formula; case; method; remark; defect formation energy at the boundary minus that of the same defect in bulk IrAl [eV]
diffusion of the pair of substitutional Co and a vacancy on Al sites along the Σ3 (111)[1-10] symmetric tilt grain boundary in CsCl-type IrAl; -; PBEsol; "not checked against measurements; the defect probably lies lower away from the boundary; its electronic state is unsure"; 2.11
diffusion of the interstitial N along the coincidence interface of IrAl(110) with O-terminated α-quartz SiO2(0001); matched at 10:6 surface cells, rotated by 0°, SiO2 strained by 1.4% and -0.6%; RPBE; "the same calculation in r2SCAN missed its lab check; an idealized interface"; -3.03